Task: estimate the BEEF-vdW result for Ag3O (P-31m).
Answer: ΔEf -0.10 eV atom⁻¹

Q: What does HSE06 give for a neutral vacancy on the P sublattice in ordered GaP0.25As0.75 (#115) (32-atom supercell, referenced to the pure elements) (remark: doubtful: it includes the strain energy of another functional's geometry)?
A: The E_form is 3.59 eV.

Q: What does WC give for the (110) surface of L10 CoNi (P4/mmm) (5.1 Å film)?
A: The density of states within about 0.2 eV of the Fermi energy is 1.566 states/eV per atom, the spin polarisation of the electronic states near the Fermi level is -78.13 % and the largest local spin magnetic moment μ_spin is 1.907 μ_B.

Q: What does LDA give for Mg4In2N (I41/amd) (remark: doubtful: it includes the strain energy of another functional's geometry)?
A: The ΔEf is -0.36 eV atom⁻¹.

Task: estimate the r2SCAN result for Mg3IrZn8 (#8).
Answer: density of states within about 0.4 eV of the Fermi energy 0.211 states/eV per atom

Q: What does r2SCAN give for LaFeSi2 (#63)?
A: The unit cell dimension a is 4.161 Å, the b lattice parameter is 17.17 Å, the lattice parameter c is 4.039 Å, the D_calc is 5.774 g/cc, the average nearest-neighbor distance is 2.511 Å and the minimum atomic pair distance r_min is 2.251 Å.

Q: What does PET-OMat-S (machine-learned potential) give for a Hf atom occupying a Zr lattice site (4-fold site) in Zr3Ge2 (#127) (on 1 of 18 sublattice sites)?
A: The energy of substitution is 0.16 eV.

Task: estimate the HSE12 result for Al (#139).
Answer: density of states within about 0.4 eV of the Fermi energy 0.327 states/eV per atom

Q: What does PBEsol give for Ba3Hf2O7 (#139)?
A: The calculated widest DOS gap near the Fermi level EF is 3.558 eV and the calculated ε(lowest unoccupied) − ε(highest occupied) is 3.558 eV.

Q: What does HSE06 give for the (1 0 0) surface of IrF4 (#43) (film 14.0 angstroms in thickness) (remark: doubtful: it includes the strain energy of another functional's geometry)?
A: The surface energy σ is 0.66 J m⁻².

Task: estimate the HSE06 result for In2GaBAs4 (Pmm2).
Answer: calculated widest DOS gap near the Fermi level EF 0.536 eV and calculated ε(lowest unoccupied) − ε(highest occupied) 0.536 eV

Q: What does PBEsol give for the (10-10) surface of Sc2Au4ZnGa (#166) (film 5.3 angstroms in thickness)?
A: The density of states within about 0.2 eV of the Fermi energy is 0.592 states/eV per atom.

Q: What does HSE06 give for HfPd2Au6 (#12)?
A: The calculated band gap is 0.00 eV.

Task: estimate the r2SCAN result for a Nb atom occupying a Zr lattice site (next to 6 Te) in a sheet of ordered ZrSe0.5Te1.5 (on 1 of 12 sublattice sites).
Answer: E_vac − EF 4.94 eV

Task: estimate the revTPSS result for In3Ga3S2Te4 (Cm) (remark: doubtful: it includes the strain energy of another functional's geometry).
Answer: ΔEf -0.34 eV atom⁻¹

Task: estimate the r2SCAN+SOC result for the (11-20) surface of BaAg2 (P6/mmm) (12.0 Å film).
Answer: density of states within about 0.2 eV of the Fermi energy 0.359 states/eV per atom

Q: What does PBEsol give for the (0 1 0) surface of Nb5Mo (#65) (film 13.7 angstroms in thickness)?
A: The density of states within about 0.2 eV of the Fermi energy is 1.152 states/eV per atom.

Task: estimate the r2SCAN result for a neutral Bi antisite on the I site in PrBi2O4I (#123) (32 atoms/cell).
Answer: density of states within about 0.4 eV of the Fermi energy 0.435 states/eV per atom, spin polarisation of the electronic states near the Fermi level 77.84 %, total magnetization of the cell 6.731 μ_B and largest local spin magnetic moment μ_spin 1.746 μ_B

Q: What does r2SCAN give for Ga5AlAs5Sb (#8)?
A: The unit cell dimension a is 7.037 Å, the b lattice parameter is 12.20 Å and the lattice parameter c is 7.039 Å.

Q: What does PBEsol give for the (100) surface of Fe2PdAl2B2 (Cmmm) (4.3 Å film)?
A: The net spin moment is 0.36 Bohr magnetons per atom.

Task: estimate the HSE06 result for the (001) surface of RbCuTe3 (C2/c) (11.5 Å film) (remark: doubtful).
Answer: EA 4.84 eV

Q: What does LDA give for a Ga atom occupying a Ge lattice site in Cs2GeF2Cl4 (#139) (on 1 of 4 sublattice sites)?
A: The energy of substitution is 0.75 eV.

Task: estimate the EAM (force field) result for FePt4Pd4 (#139).
Answer: C44 93.65 GPa, isotropic Poisson ratio (VRH) 0.380, speed of sound (longitudinal, polycrystalline) 4.688 km/s, speed of sound (shear waves, polycrystal) 2.060 km/s and Debye temperature from elastic constants 285.3 K

Q: What does LDA give for VCo3Ni3 (#176)?
A: The density of states within about 0.4 eV of the Fermi energy is 1.019 states/eV per atom, the spin polarisation of the electronic states near the Fermi level is -35.81 % and the largest local spin magnetic moment μ_spin is 1.586 μ_B.